Computed values

Crystal, Space group, System, experimental value, Method, Remark, Result
La2Hf2O5Se2, I4/mmm, "(001) biaxial strain, ε = +0.75%", -, TASK, -, calculated band-gap energy 3.01 eV
VNb2Pt2S10, P-3m1, -, -, LDA, -, magnetization M 0.07 μ_B/atom
ordered Rb0.5K2.5P, P3m1, -, -, PET-OMat-S (machine-learned potential), -, VRH shear modulus G 5.31 GPa; Young's modulus (Voigt–Reuss–Hill average) 14.01 GPa; elastic stiffness coefficient c11 20.38 GPa; elastic stiffness coefficient c12 13.11 GPa; elastic stiffness coefficient c13 5.31 GPa; elastic stiffness coefficient c33 28.24 GPa
TaFeNi2, P4/mmm, -, -, MS1, -, D(E) averaged from about 0.2 eV below to about 0.2 eV above E_F 0.368 states/eV per atom; average band velocity magnitude at E_F 2.574 10⁵ m/s; spin polarization near the Fermi level -80.97 %; largest local magnetic moment (spin contribution) 1.280 Bohr magnetons
NpMn2, Fd-3m, -, "NpMn2 (cubic Laves phase (MgCu2 type), Fd-3m): saturation moment per atom = 0.13 μB (magnetization)", LDA, doubtful, magnetization M 0.12 μ_B/atom
ordered Hf0.75Ti0.25O2, R-3m, at p = 8 GPa, -, r²SCAN, -, volume per atom 10.0 A^3/atom
TiMo, Pmmn, -, -, MS1, -, D(E) averaged from about 0.2 eV below to about 0.2 eV above E_F 0.914 states/eV per atom
BaSrTl4Se4, P2/m, -, -, LDA, doubtful: it includes the strain energy of another functional's geometry, ΔE_f -1.00 eV per atom
Fe6IrAl, R-3m, -, -, PET-OMat-S (machine-learned potential), -, "elastic stiffness coefficient c44 60.03 GPa; VRH Poisson's ratio 0.298; speed of sound (longitudinal, polycrystalline) 5.088 km s⁻¹; polycrystalline transverse sound velocity 2.730 km s⁻¹; elastic Debye temperature θ_D 393.4 K"
B6As5Sb, Cm, cell parameters taken from B6P5Sb, -, GFN1-xTB (tight binding), -, hole effective mass (harmonic mean over directions) 0.213 m0
AgCuIn, I4/mmm, -, -, WC, -, D(E) averaged from about 0.2 eV below to about 0.2 eV above E_F 0.407 states/eV per atom
SnGeSi4N8, I-4, -, -, RS-DDH, -, calculated band-gap energy 4.47 eV